At the PBEsol level, CdCl6RhTl [P312] (+1% equibiaxial strain in (10-10)) (remark: without LO-TO splitting) shows a highest Γ-point phonon frequency of 321 cm^-1.